Calculations on an O atom (bonded to 1 In and 3 Zn; 2.58 Å from the defect) at an O vacancy holding one H (charge -1; as H on metal; the missing O was bonded to 1 Ga and 2 Zn; nearest metals Ga at 1.6 Å, Zn at 2.4 Å, Zn at 2.8 Å, Zn at 3.3 Å and Ga at 3.3 Å) in low-density amorphous InGaZnO4 (5.53 g/cm³) with DFT-r2SCAN (remark: such values missed their lab check; a learned potential made the glass; metals trap two of the electrons, and in HSE06 such forms are almost never as stable as charge +1; the sign means little, as η is near 1) yield a C_Q(¹⁷O) of -3.75 MHz and a quadrupole asymmetry parameter η of 0.97.